First-principles data

| Formula | Case | Functional | Remark | Result |
|---|---|---|---|---|
| clean W(110) | reaction [C11H26NSi]* + HfCp(NMe2)3 → NMe2* + [C11H26NSi]Hf(C5H5)(NMe2)2* (HfCp(NMe2)3 = (cyclopentadienyl)tris(dimethylamido)hafnium) at a full inhibitor layer of (dimethylamino)dimethyl(octyl)silane (bound by SiMe2(nOct)(NMe2) → SiC11H26N* + CH3*; 1.3 per nm²), 1.48 nm² cell | r²SCAN+rVV10 | not checked against measurements; from a constrained structure, not a true saddle | apparent barrier (transition state vs. separated reactants) 3.55 eV; surface reaction barrier starting from the adsorbed state 4.50 eV |
| clean Ru(0001) | reaction RuO4 → RuO3* + O* at a full inhibitor layer of (dimethylamino)dimethyl(octyl)silane (bound by SiMe2(nOct)(NMe2) → SiC12H28N* + ½ H2; 1.9 per nm²), less one molecule per cell,, 1.57 nm² cell | r²SCAN+rVV10 | not checked against measurements; the reference layer relaxed to a lower form | apparent barrier (transition state vs. separated reactants) -5.00 eV; inhibitor-induced shift in transition-state energy (inhibited minus uninhibited surface, each at its best site) 0.26 eV; ΔE, separated reactants → adsorbed products -5.78 eV |
| amorphous HfO2 surface with an OH density of 6.7 nm⁻² | reaction O-H* + HfCl4 → O-HfCl3* + HCl at a full inhibitor layer of FC6H4NH2 (bound by FC6H4NH2 + OH* → C6H5NF* + H2O; 3.3 per nm²), less one molecule per cell,, 1.19 nm² cell | optB88-vdW//r²SCAN+rVV10 | not checked against measurements; one patch of a glass that a learned potential made | apparent barrier (transition state vs. separated reactants) -1.00 eV; surface reaction barrier starting from the adsorbed state 1.57 eV; inhibitor-induced shift in transition-state energy (inhibited minus uninhibited surface, each at its best site) 0.49 eV; ΔE, separated reactants → adsorbed products -1.37 eV; energy of the separated products relative to the separated reactants -1.26 eV |
| amorphous SiO2 with 4.1 OH per nm² | reaction O-H* + AlH3(NMe3) → O-AlH2(NMe3)* + H2 (AlH3(NMe3) = trihydrido(trimethylamine)aluminium) at a full inhibitor layer of (dimethylamino)trimethylsilane (bound by SiMe3(NMe2) + H* → SiC3H9* + C2H7N; 2.8 per nm²), 1.45 nm² cell | rev-vdW-DF2//r²SCAN+rVV10 | not checked against measurements; one patch of a glass that a learned potential made; the slab has a lower form | apparent barrier (transition state vs. separated reactants) 0.81 eV; surface reaction barrier starting from the adsorbed state 1.21 eV; inhibitor-induced shift in transition-state energy (inhibited minus uninhibited surface, each at its best site) 1.51 eV; ΔE, separated reactants → adsorbed products -0.66 eV; energy of the separated products relative to the separated reactants -0.57 eV |
| clean Cu(111) | reaction [C4H3S]* + HfCp(NMe2)3 → NMe2* + [C4H3S]Hf(C5H5)(NMe2)2* (HfCp(NMe2)3 = (cyclopentadienyl)tris(dimethylamido)hafnium) at a full inhibitor layer of thiophene (bound by thiophene → C4H3S* + ½ H2; 4.7 per nm²), 1.48 nm² cell | optB88-vdW//r²SCAN+rVV10 | not checked against measurements; a structure isn't fully relaxed; from a constrained structure, not a true saddle | apparent barrier (transition state vs. separated reactants) 3.02 eV; surface reaction barrier starting from the adsorbed state 3.85 eV |
| clean TiN(100) | reaction [C8H17S]* + Ru(EtCp)2 → EtCp* + [C8H17S]Ru(EtCp) (Ru(EtCp)2 = bis(ethylcyclopentadienyl)ruthenium) at a full inhibitor layer of 1-octanethiol (bound by OctSH → C8H17S* + ½ H2; 5.6 per nm²), 1.78 nm² cell | r²SCAN+rVV10 | not checked against measurements; from a constrained structure, not a true saddle | apparent barrier (transition state vs. separated reactants) 12.60 eV |
| θ-TaN(0001), with a full layer of NH in the places of the next N | reaction N-H* + Hf(NMe2)4 → N-Hf(NMe2)3* + HNMe2 (Hf(NMe2)4 = tetrakis(dimethylamido)hafnium), 0.89 nm² cell | r²SCAN+rVV10 | this method missed its lab check on barriers; crowded by its periodic images; its electronic state is in doubt | apparent barrier (transition state vs. separated reactants) -0.31 eV |